- AlTa$_2$C in P6$_3$/mmc, no. 194, cadmium diffusion by exchange with a vacancy, on Al's site, paired with a vacancy of Al: RPBE on r2SCAN geometries (remark: not checked against measurements; activation energies built on it missed their lab check) in-plane migration barrier, (001) plane 0.66 eV, peak energy of the highest impurity–vacancy exchange step, measured from the most strongly bound impurity–vacancy pair 0.54 eV
- niobium in Im$\bar{3}$m, no. 229, interstitial palladium diffusion: r2SCAN meta-GGA (remark: not checked against measurements; activation energies built on it missed their lab check) activation energy for migration in three dimensions 0.21 eV
- molybdenum monocarbide in P$\bar{6}$m2, no. 187, silver diffusion by exchange with a vacancy, on C's site, paired with a vacancy of C: r2SCAN meta-GGA (remark: not checked against measurements; an upper bound; activation energies built on it missed their lab check) in-plane migration barrier, (001) plane 2.94 eV, upper limit on the migration energy for diffusion in all three dimensions 4.45 eV, peak energy of the highest impurity–vacancy exchange step, measured from the most strongly bound impurity–vacancy pair 1.59 eV
- zirconium carbide in Fm$\bar{3}$m, no. 225, silver diffusion by exchange with a vacancy, on Zr's site, paired with a vacancy of Zr: r2SCAN meta-GGA (remark: not checked against measurements; a lower resting form isn't counted; an upper bound; a lower path may be missing; activation energies built on it missed their lab check) activation energy for migration in three dimensions 4.20 eV, peak energy of the highest impurity–vacancy exchange step, measured from the most strongly bound impurity–vacancy pair 3.32 eV